When a neutral missing nickel atom (site 2 of 4) in PdNi3N (palladium nickel nitride) [Cm] (calculated in a cell of 30 atoms) is calculated with PBEsol (remark: doubtful: the average over energy may be far from the value at the Fermi level itself, and can even change the other way), the density of states within about 0.4 eV of the Fermi level is 1.033 states/eV per atom.

We ran SCAN+rVV10 on a neutral missing vanadium atom in Ti3VWC5 (titanium vanadium tungsten carbide) [R3m] (calculated in a cell of 40 atoms) and found that its density of states within about 0.4 eV of the Fermi level is 0.267 states/eV per atom.

When a neutral titanium antisite on the palladium site in Ti2PdAl8 intermetallic [P4/mmm] (calculated in a cell of 44 atoms) is calculated with TM, the density of states within about 0.4 eV of the Fermi level is 0.504 states/eV per atom.

We ran r2SCAN on Se substituting for S in Y2TeS [P63/mmc] (1 in 8) and found that its density of states within about 0.4 eV of the Fermi level is 0.326 states/eV per atom.